DFT results

| Compound | Case | Method | Remark | Result |
|---|---|---|---|---|
| Pca2₁ HfO₂ | (101) orientation, +1% biaxial strain, uniform P reversal, polar ↔ spacer layer exchange | r2SCAN+rVV10 | not checked against measurements | ferroelectric switching energy barrier 81.1 meV per formula unit; spontaneous polarization Ps (half the switched charge along c) 51.6 μC cm⁻²; out-of-plane spontaneous polarization 36.8 μC cm⁻² |
| [Te(OH)₃(H₂O)₂]+ (solvent: water) | dist. sq. pyramidal, mult. = 1 | B3LYP-D4/C-PCM with no outer waters | - | min. bond length (Te-OH) 1.956 Å; max. tellurium–hydroxide bond length r(Te–OH) 1.966 Å; length of the shortest Te–OH₂ bond 2.572 Å; longest Te–O(H2O) bond 2.588 Å |